Computed values

gaseous SrBr⁺, singlet, cation of: strontium monobromide; ωB97X-D3(BJ); net atomic charge of strontium in the Hirshfeld scheme: 1.31 e; net atomic charge of bromine in the Hirshfeld scheme: -0.31 e
gaseous Sr(O2CH)⁻, singlet, anion of: (formato)strontium; ωB97X-D3(BJ); net atomic charge of strontium in the Hirshfeld scheme: -0.39 e; Hirshfeld charge on the formato ligand: -0.61 e
gaseous SrS⁻, doublet, anion of: strontium monosulfide; ωB97X-D3(BJ); net atomic charge of strontium in the Hirshfeld scheme: -0.04 e; net atomic charge of sulfur in the Hirshfeld scheme: -0.96 e; Hirshfeld spin population ρ_spin(Sr): 0.94; Hirshfeld spin population ρ_spin(S): 0.06
gaseous Sr(OH)⁻, singlet, anion of: hydroxostrontium; ωB97X-D3(BJ); net atomic charge of strontium in the Hirshfeld scheme: -0.49 e; Hirshfeld charge on the hydroxyl group: -0.51 e